Compound & Space group & Case & Functional & Workfunction [eV] \\
\hline
hexagonal LaNbSi$_3$ & P6$_3$/mmc & (11-20)-oriented surface, t$_{film}$ = 9.3 Å & DFT-PBEsol & 4.30 \\